Task: estimate the PW91 result for HfSi<sub>2</sub>N<sub>4</sub> (Pm) (remark: doubtful: it includes the strain energy of another functional's geometry).
Answer: heat of formation -1.04 eV/atom

Task: estimate the SCAN result for α-Ga2O3 (R-3c) (remark: doubtful: it includes the strain energy of another functional's geometry).
Answer: heat of formation -2.09 eV/atom
Measurements on Ga2O3 (C2/m) find a formation enthalpy of -256 kcal/mol, or -2.22 eV/atom.

Q: What does MACE-MPA-0+D3(BJ) (machine-learned potential) give for SnGeSi2O8 (Immm)?
A: The heat of formation is -2.31 eV/atom.

Task: estimate the LDA result for Al<sub>2</sub>GaScO<sub>6</sub> (R3).
Answer: heat of formation -3.20 eV/atom

Task: estimate the r2SCAN+SOC result for InAlGa2As3Sb (Cm) (remark: doubtful: it includes the strain energy of another functional's geometry).
Answer: heat of formation -0.37 eV/atom

Q: What does MACE-MPA-0+D3(BJ) (machine-learned potential) give for monoclinic GaTe?
A: The heat of formation is -0.32 eV/atom.
When it is measured, the formation enthalpy is -78.8 kJ/mol, or -0.40835 eV/atom (298 K, calorimetry).

Task: estimate the PBE result for InAl<sub>3</sub>Sb<sub>2</sub>As<sub>2</sub> (Cmm2).
Answer: heat of formation -0.25 eV/atom

Q: What does LDA give for chalcopyrite MgSiN<sub>2</sub> (remark: doubtful: it includes the strain energy of another functional's geometry)?
A: The heat of formation is -1.64 eV/atom.